DFT results

## ReMoTa₂S₈ (#8), +2.4% (100) biaxial strain
LDA results
calculated bandgap: 0.00 eV